Simulation summary

HfO2 [Pca21], F on O's site next to a vacancy of O, charge 0, spin 1/2, on the O site with 3 Hf at a mean 2.10 Å and the O site with 4 Hf at a mean 2.18 Å, about C1 symmetry, nucleus: Hf with 6 O at 2.03 to 2.23 Å, 3.35 Å from the atom with the most spin by r²SCAN on HSE06 geometries (remark: the electron may be partly the host's own) → Voronoi spin population of the atom 0.136 electrons
4H-silicon carbide, germanium atom occupying a silicon lattice site paired with a boron atom occupying a silicon lattice site, 4H polytype, charge 0, spin 1/2, on the hexagonal site of Si and the hexagonal site of Si, about C1 symmetry, nucleus: Si with 4 C at 1.86 to 1.89 Å, 1.86 Å from the atom with the most spin, the higher in isotropic coupling's size of 2 such by HSE06 hybrid DFT → Voronoi spin population of the atom 0.007 electrons, spin-up minus spin-down s occupation in the atom's PAW sphere -0.003 electrons, l = 1 component of the spin population in the atom's PAW sphere -0.007 electrons, integrated d spin density inside the atomic PAW sphere 0.010 electrons
silicon, indium substitutional paired with a gold substitutional, charge 0, spin 1, about C3v symmetry, nucleus: Si with 3 Si at 2.34 to 2.36 Å and 1 Au at 2.40 Å, 2.4 Å from the atom with the most spin, mean of 3 alike by r²SCAN on HSE06 geometries (remark: the ground state is unsure) → Voronoi spin population of the atom 0.226 electrons
monoclinic zirconia, hydrogen interstitial paired with an aluminum atom occupying a zirconium lattice site, charge -1, spin 1/2, about C1 symmetry, nucleus: Zr with 7 O at 2.08 to 2.41 Å, with the most spin by r²SCAN on HSE06 geometries (remark: this charge is never the stable one) → Voronoi spin population of the atom 0.307 electrons